Relaxed structures from a DFT study of the reaction AlCl3 → AlCl2* + Cl* (dissociative adsorption) on bare wurtzite ZnO(10-10)

They can include metastable forms, forms that only their symmetry keeps from distorting, and reference structures, such as a clean host or a free molecule. Many lattices were held, and may come from another functional. Learned potentials proposed many of the starting structures, and made any amorphous part.

A slab (1 Al, 3 Cl, 64 O and 64 Zn atoms), relaxed in r2SCAN+rVV10 with the first 64 atoms held:
132
Lattice="12.9027 0 0 0 10.3924 0 0 0 25" pbc="T T F"
O 1.611 1.972 6
O 4.837 1.972 6
O 8.062 1.972 6
O 11.288 1.972 6
O 1.611 7.168 6
O 4.837 7.168 6
O 8.062 7.168 6
O 11.288 7.168 6
Zn 1.607 0.163 6.344
Zn 4.833 0.163 6.344
Zn 8.059 0.163 6.344
Zn 11.284 0.163 6.344
Zn 1.607 5.359 6.344
Zn 4.833 5.359 6.344
Zn 8.059 5.359 6.344
Zn 11.284 5.359 6.344
Zn 3.224 2.578 6.815
Zn 6.45 2.578 6.815
Zn 9.675 2.578 6.815
Zn 12.901 2.578 6.815
Zn 3.224 7.774 6.815
Zn 6.45 7.774 6.815
Zn 9.675 7.774 6.815
Zn 12.901 7.774 6.815
O 3.22 4.541 6.964
O 6.446 4.541 6.964
O 9.671 4.541 6.964
O 12.897 4.541 6.964
O 3.22 9.737 6.964
O 6.446 9.737 6.964
O 9.671 9.737 6.964
O 12.897 9.737 6.964
O 0.003 1.941 8.765
O 3.228 1.941 8.765
O 6.454 1.941 8.765
O 9.68 1.941 8.765
O 0.003 7.137 8.765
O 3.228 7.137 8.765
O 6.454 7.137 8.765
O 9.68 7.137 8.765
Zn -0.001 5.179 8.878
Zn 3.225 5.179 8.878
Zn 6.45 5.179 8.878
Zn 9.676 5.179 8.878
Zn -0.001 10.376 8.878
Zn 3.225 10.376 8.878
Zn 6.45 10.376 8.878
Zn 9.676 10.376 8.878
Zn 1.616 2.556 9.675
Zn 4.841 2.556 9.675
Zn 8.067 2.556 9.675
Zn 11.293 2.556 9.675
Zn 1.616 7.752 9.675
Zn 4.841 7.752 9.675
Zn 8.067 7.752 9.675
Zn 11.293 7.752 9.675
O 1.612 4.53 9.758
O 4.838 4.53 9.758
O 8.064 4.53 9.758
O 11.289 4.53 9.758
O 1.612 9.726 9.758
O 4.838 9.726 9.758
O 8.064 9.726 9.758
O 11.289 9.726 9.758
O 11.28 1.95 11.549
O 11.312 7.137 11.549
Zn 8.014 0.002 11.588
O 1.623 1.913 11.552
O 4.842 1.946 11.612
O 8.088 1.965 11.6
Zn 4.839 5.144 11.648
Zn 1.641 5.151 11.645
Zn 8.035 5.151 11.636
Zn 11.309 5.162 11.63
O 1.627 7.141 11.572
O 4.856 7.137 11.577
O 8.031 7.131 11.553
Zn 11.375 10.39 11.586
Zn 1.591 10.339 11.678
Zn 4.819 10.363 11.659
Zn 9.669 7.709 12.405
O 9.692 9.686 12.361
Zn 0.013 2.61 12.451
Zn 6.467 2.583 12.523
Zn 9.719 2.666 12.49
O 3.24 4.513 12.546
O 0.012 4.571 12.526
O 9.673 4.604 12.524
Zn 0.009 7.751 12.467
Zn 3.241 7.776 12.464
Zn 6.459 7.778 12.494
Zn 3.187 2.544 12.55
O 6.448 4.546 12.579
O 3.217 9.74 12.606
O 12.865 9.713 12.645
O 6.467 9.752 12.594
Zn 9.733 0.167 14.005
O 12.854 1.916 14.241
O 9.688 7.151 14.303
O 9.776 2.022 14.397
O 3.247 7.092 14.369
O 12.872 7.137 14.394
O 6.475 7.161 14.428
O 3.144 1.943 14.487
O 6.525 1.95 14.462
Zn 3.223 5.088 14.505
Zn 6.457 5.145 14.53
Zn 9.7 5.139 14.481
Zn 12.897 5.109 14.495
Zn 6.467 10.385 14.509
Zn 12.899 0.036 14.573
Zn 3.187 10.371 14.583
Zn 4.822 2.696 15.025
Zn 1.631 7.871 14.998
Zn 4.821 7.944 15.009
Zn 11.281 7.9 15.018
Zn 8.156 2.737 15.219
Zn 8.102 7.783 15.161
O 8.254 9.779 15.223
O 1.608 4.527 15.275
O 4.851 4.527 15.323
O 8.084 4.594 15.34
O 11.281 4.566 15.305
O 4.868 9.765 15.338
Zn 1.464 2.642 15.369
Zn 11.43 2.69 15.407
O 1.554 9.683 15.353
O 10.987 9.769 15.481
Al 9.506 9.921 16.476
Cl 0.01 2.051 17.149
Cl 9.164 1.385 17.489
Cl 9.2 8.015 17.49

A slab (1 Al, 3 Cl, 64 O and 64 Zn atoms), relaxed in r2SCAN+rVV10 with the first 64 atoms held:
132
Lattice="12.9027 0 0 0 10.3924 0 0 0 25" pbc="T T F"
O 1.611 1.972 6
O 4.837 1.972 6
O 8.062 1.972 6
O 11.288 1.972 6
O 1.611 7.168 6
O 4.837 7.168 6
O 8.062 7.168 6
O 11.288 7.168 6
Zn 1.607 0.163 6.344
Zn 4.833 0.163 6.344
Zn 8.059 0.163 6.344
Zn 11.284 0.163 6.344
Zn 1.607 5.359 6.344
Zn 4.833 5.359 6.344
Zn 8.059 5.359 6.344
Zn 11.284 5.359 6.344
Zn 3.224 2.578 6.815
Zn 6.45 2.578 6.815
Zn 9.676 2.578 6.815
Zn 12.901 2.578 6.815
Zn 3.224 7.774 6.815
Zn 6.45 7.774 6.815
Zn 9.676 7.774 6.815
Zn 12.901 7.774 6.815
O 3.22 4.541 6.964
O 6.446 4.541 6.964
O 9.672 4.541 6.964
O 12.897 4.541 6.964
O 3.22 9.737 6.964
O 6.446 9.737 6.964
O 9.672 9.737 6.964
O 12.897 9.737 6.964
O 0.003 1.941 8.765
O 3.228 1.941 8.765
O 6.454 1.941 8.765
O 9.68 1.941 8.765
O 0.003 7.137 8.765
O 3.228 7.137 8.765
O 6.454 7.137 8.765
O 9.68 7.137 8.765
Zn -0.001 5.179 8.878
Zn 3.225 5.179 8.878
Zn 6.45 5.179 8.878
Zn 9.676 5.179 8.878
Zn -0.001 10.376 8.878
Zn 3.225 10.376 8.878
Zn 6.45 10.376 8.878
Zn 9.676 10.376 8.878
Zn 1.616 2.556 9.675
Zn 4.841 2.556 9.675
Zn 8.067 2.556 9.675
Zn 11.293 2.556 9.675
Zn 1.616 7.752 9.675
Zn 4.841 7.752 9.675
Zn 8.067 7.752 9.675
Zn 11.293 7.752 9.675
O 1.612 4.53 9.758
O 4.838 4.53 9.758
O 8.064 4.53 9.758
O 11.289 4.53 9.758
O 1.612 9.726 9.758
O 4.838 9.726 9.758
O 8.064 9.726 9.758
O 11.289 9.726 9.758
O 1.635 7.129 11.533
O 4.848 1.92 11.573
O 8.097 1.93 11.582
O 11.293 1.95 11.57
O 1.61 1.957 11.564
Zn 1.66 5.167 11.638
Zn 8.055 5.174 11.649
Zn 11.264 5.181 11.634
O 4.854 7.133 11.552
O 8.057 7.158 11.61
O 11.287 7.154 11.584
Zn 1.676 10.387 11.574
Zn 11.242 10.373 11.592
Zn 4.839 5.156 11.652
Zn 4.842 10.331 11.674
Zn 8.061 10.337 11.661
O 0.013 9.659 12.335
Zn 12.901 2.693 12.396
Zn 3.237 7.803 12.442
Zn 3.236 2.549 12.486
Zn 6.468 2.577 12.462
Zn 9.698 2.591 12.509
O 0.004 4.629 12.537
Zn 0.043 7.684 12.495
Zn 9.685 7.779 12.504
O 3.238 4.503 12.559
O 6.455 4.542 12.569
O 9.673 4.556 12.572
Zn 6.412 7.749 12.554
O 6.458 9.718 12.577
O 3.189 9.777 12.613
O 9.702 9.752 12.605
Zn 0.083 0.089 13.998
O 0.035 1.985 14.268
O 3.207 7.169 14.25
O 3.169 1.868 14.407
O 6.477 1.9 14.372
O 9.757 1.952 14.442
O 0.098 7.209 14.427
Zn 0.019 5.216 14.492
Zn 3.252 5.225 14.493
Zn 6.429 5.175 14.538
Zn 9.694 5.17 14.525
O 6.364 7.158 14.492
O 9.716 7.182 14.453
Zn 6.431 10.307 14.541
Zn 9.698 10.383 14.522
Zn 3.155 10.294 14.581
Zn 4.826 2.676 14.973
Zn 8.082 2.744 14.992
Zn 1.621 2.805 15.032
Zn 8.022 7.915 15.032
Zn 11.38 2.733 15.187
Zn 11.349 7.816 15.188
O 11.493 9.814 15.244
O 4.822 4.491 15.294
O 1.626 4.614 15.318
O 8.069 4.566 15.311
O 11.323 4.588 15.321
O 4.795 9.743 15.317
O 8.108 9.747 15.334
Zn 1.727 7.719 15.414
Zn 4.701 7.844 15.377
O 1.328 9.778 15.462
Al 12.774 9.955 16.471
Cl 3.181 7.446 17.19
Cl 12.557 1.497 17.4
Cl 12.364 8.131 17.577
